compound & symmetry & case & theory & remark & result \\
\hline
Mg2La & P63/mmc & neutral La-on-Mg antisite (site 2 of 2), 36-atom cell & rev-vdW-DF2 & - & DOS within ~0.4 eV of E_F 1.128 states/eV per atom \\
Ti4WCo3 & P4/mmm, #123 & hafnium substitutional on titanium (Hf(Ti)) (next to 4 Co, 6 Ti and 4 W), 1 in every 16 substituted & BEEF-vdW & - & DOS within ~0.4 eV of E_F 1.060 states/eV per atom \\
ZrTiN2 & C2 & Sn substituting for Ti (site 2 of 3), 1 in 8 & HSE06 hybrid DFT & - & DOS within ~0.4 eV of E_F 0.316 states/eV per atom \\
CaYPd4In2 & P-6m2, #187 & - & r2SCAN meta-GGA & - & DOS within ~0.4 eV of E_F 0.473 states/eV per atom \\
HfTiNb2Co2Si4 & Cm, #8 & - & r2SCAN+rVV10 & - & DOS within ~0.4 eV of E_F 0.557 states/eV per atom; ΔH_mix relative to HfNbCoSi2 (C2/m) and TiNbCoSi2 (C2/m) 3.928 meV per atom \\
CaIr2Sn2 & Cmme & Sr substituting for Ca, 1 in 6 & vdW-DF3-opt2 & - & DOS within ~0.4 eV of E_F 0.487 states/eV per atom \\
Ba2CuAgF12 & C2/m, #12 & - & DFT-LDA & - & DOS within ~0.4 eV of E_F 0.517 states/eV per atom \\
FeRh2Al8 & Immm, #71 & - & r2SCAN meta-GGA & not the ground state & DOS within ~0.4 eV of E_F 0.221 states/eV per atom; spin polarization near E_F 24.92 %; largest local magnetic moment (spin contribution) 1.741 μ_B \\
La2Sc3 & R-3m, #166 & - & DFT (PBEsol) & - & DOS within ~0.4 eV of E_F 1.363 states/eV per atom \\
Sc5Al3 & P4/mmm & neutral Al vacancy (site 2 of 2), 32-atom cell & r2SCAN+rVV10 & - & DOS within ~0.4 eV of E_F 0.901 states/eV per atom \\
Co3Cu & P4/mmm & neutral Cu vacancy, 32-atom cell & r2SCAN meta-GGA & - & DOS within ~0.4 eV of E_F 0.734 states/eV per atom; spin polarization near E_F -65.01 %; net spin magnetization integrated over the cell 43.74 μ_B; largest local magnetic moment (spin contribution) 1.951 μ_B \\
Ba4La4Sb3As & Amm2, #38 & - & HSEsol & - & DOS within ~0.4 eV of E_F 0.793 states/eV per atom; ΔH_mix relative to BaLaSb (I4/mmm) and BaLaAs (I4/mmm) 5.610 meV per atom \\
Hf6CN & P-31c, #163 & - & HSE03 & - & DOS within ~0.4 eV of E_F 0.580 states/eV per atom \\
Hf3Zr3IrSb2 & P31m & - & HSEsol & - & DOS within ~0.4 eV of E_F 0.515 states/eV per atom \\
Ti3InN & C2/m & Si substituting for In, 1 in 6 & HSE06 hybrid DFT & - & DOS within ~0.4 eV of E_F 0.417 states/eV per atom \\
CaNb3O6 & Immm, #71 & - & r2SCAN meta-GGA & - & DOS within ~0.4 eV of E_F 0.332 states/eV per atom \\